Crystal; Functional; Remark; E_form (neutral, fcc Ni reference) [eV]
2% biaxially compression-strained free-standing 2H-WS2 monolayer carrying a single Ni adatom; HSE06; "a hybrid suits the metal reservoir poorly; not checked against measurements"; 1.79